First-principles data

With HSE, we obtain for interstitial B in AlSb in F-43m (remark: a lower state may be missing; a further charge may be stable; this method missed its lab check) a lowest value of q among the stable charge states of -1 e.

Calculations on Se on Si's site in β-MoSi2 in P6222 with HSE (remark: this method missed its lab check) yield a lowest value of q among the stable charge states of 0.00 e.

Calculations on a Mo substitutional on Al (MoAl) in monoclinic ordered Ga0.125Al0.875N in Cm (ordered-alloy cell, site 4b, N coordination number 4, mean interatomic distance to these N atoms 1.89 Å) with r2SCAN with HSE06 band edges (remark: a charge may not be stable) yield a lowest value of q among the stable charge states of -2 e.

Calculations on Ni on B's site in zinc-blende BP in F-43m with r2SCAN with HSE06 band edges (remark: a charge may not be stable; this method missed its lab check) yield a lowest value of q among the stable charge states of -2 e.